With r²SCAN, we obtain for CoPaO4 (I4_1/amd) a ΔHf of -2.68 eV atom⁻¹.
Calculations on Ag2Be2SnS5 (Pna2_1) with r2SCAN+rVV10 yield an average volume per atom of 19.4 Å³/atom.
Calculations on VOF (P1) with HSE06 yield a net spin moment of 0.00 μ_B/atom.
With r2SCAN+rVV10, we obtain for Cr4Sb2P3 (Pmn2_1) a ΔHf of -0.36 eV atom⁻¹.
Calculations on Nb2VO7 (P2_1) with r2SCAN+U+rVV10 yield a theoretical electronic band gap of 1.18 eV.
Calculations on BaVO3 (P63/mmc) with r²SCAN (remark: the magnetic order is undecided) yield a highest magnetic moment on any atom of 1.34 μ_B, a Js of 0.00 T and a magnitude of the spin polarisation P at the Fermi energy of 0.00 %.
With r²SCAN, we obtain for Tl5Y3S12 (C2) a modulus of rigidity of 17 GPa and an E of 44 GPa.
Calculations on NiAs-type FeSb with r²SCAN yield an average volume per atom of 18.5 Å³/atom.
Calculations on Zr5O3 (Cmc2_1) with r²SCAN yield a ΔHf of -2.20 eV atom⁻¹.
With r²SCAN, we obtain for Sc6MnNi (Pmc2_1) a highest magnetic moment on any atom of 3.59 μ_B, a Js of 0.00 T, a magnitude of the spin polarisation P at the Fermi energy of 0.00 % and an energetic preference for ferromagnetism over the lowest-lying alternative ordering of -11 meV per magnetic atom.
Calculations on Tc2ZnSi3 (C2/c) with r²SCAN yield a modulus of rigidity of 133 GPa and an E of 331 GPa.
With r²SCAN, we obtain for Hf8N5 (P-4m2) an average volume per atom of 14.2 Å³/atom.
With r²SCAN, we obtain for AcFeO3 (Imma) a mass per unit volume of 8.71 g/cm³, a formation energy with respect to competing phases of -108 meV/atom and a cohesive energy Ec of 6.14 eV atom⁻¹.
Calculations on Ag3Mn(NO3)F6 (P1) (start: HSE06) with spin-polarised G₀W₀@HSE06 (with r2SCAN+U's spin-orbit coupling added) yield a SOC-corrected G₀W₀ bandgap (HSE06 starting point) of 4.33 eV, a conduction band edge spin splitting (HSE06+G0W0 with SOC) of 0.74 eV and an offset of the lowest unoccupied d level above the conduction band edge from HSE06-based G₀W₀ including spin-orbit coupling of 0.00 eV.
Calculations on WB2O5 (P21/c) with r2SCAN+U yield a net spin moment of 0.00 μ_B/atom.
With r²SCAN, we obtain for Cr7Ge (P4/nmm) a theoretical electronic band gap of 0.00 eV.
Calculations on Mg5Si (P-3m1) with r²SCAN yield a ΔHf of -0.01 eV atom⁻¹.
With r2SCAN+U, we obtain for SrTiO2 (P4/mmm) a ΔHf of -2.87 eV atom⁻¹.
With r2SCAN+U, we obtain for LuCu3O4 (Pm-3n) (remark: the magnetic order is undecided) a net spin moment of 0.25 μ_B/atom.
Calculations on the (100) surface of AgGaS2 (I4/mcm) with r²SCAN yield a surface energy of 0.15 J/m2.
Calculations on Cu11O8(AsO4)2 (P-1) with r²SCAN yield a highest magnetic moment on any atom of 0.68 μ_B, a Js of 0.04 T and an energetic preference for ferromagnetism over the lowest-lying alternative ordering of -40 meV per magnetic atom.
With r²SCAN, we obtain for Co2Be2H (P4/mmm) a mass per unit volume of 6.12 g/cm³, a formation energy with respect to competing phases of 99 meV/atom, a cohesive energy Ec of 3.92 eV atom⁻¹ and a DOS at EF of 0.32 per eV per atom.
With r²SCAN, we obtain for GdZn3O4 (P-1) a highest magnetic moment on any atom of 6.87 μ_B, a Js of 0.00 T and an energetic preference for ferromagnetism over the lowest-lying alternative ordering of -4 meV per magnetic atom.
With HSE06, we obtain for MoB2O6 (Cm) a theoretical electronic band gap of 4.43 eV.